We ran LAK ΔSCF on r2SCAN geometries on a Ti atom (bonded to 1 C at 2.09 Å and 5 N at 2.10 to 2.17 Å; bonded to the added C; 2.3 Å into the electrode from the electrode's outer plane that the polarization points towards) at C on N's site (1.1 Å into the electrode from the electrode's outer plane that the polarization points towards) in a stack of orthorhombic Hf0.5Zr0.5O2 between TiN(111) electrodes with 5.6 more O per nm² (remark: atoms' shifts narrowly missed their lab check; one small model of the interface; the oxide has a head-to-head domain wall) and found that its ΔEB(Ti 2p) relative to the same atom in the defect-free system is -0.07 eV.